Zn₂BeMnO₄ in I4̄2m, no. 121, at the lattice parameters of MgBeZn₂O₄ by WC → largest on-site spin moment 3.829 μ_B